F-transfer step from adsorbed BHF to the W(110) surface, BHF* → BH* + F* | harmonic transition-state theory on optB88-vdW//rev-vdW-DF2 (remark: the same calculation in rev-vdW-DF2 missed its lab check on barriers) | log10 of the forward rate constant in s⁻¹ (200 °C): 1.1 | log10 of the forward rate constant in s⁻¹ (300 °C): 3.0 | log10 of the forward rate constant in s⁻¹ (400 °C): 4.4 | log10 of the backward rate constant in s⁻¹ (300 °C, per site at unit coverages): 3.6
the reaction Mo((CH3)3CN)2(CH3)Cl* → Mo((CH3)3CN)2Cl* + CH3* on Mo(110) | harmonic transition-state theory on optB88-vdW//rev-vdW-DF2 (remark: the same calculation in rev-vdW-DF2 missed its lab check on barriers; a ligand is bound by another atom than usual; further bonds break past the saddle) | log10 of the forward rate constant in s⁻¹ (200 °C): 11.2 | log10 of the forward rate constant in s⁻¹ (300 °C): 11.5 | log10 of the forward rate constant in s⁻¹ (400 °C): 11.7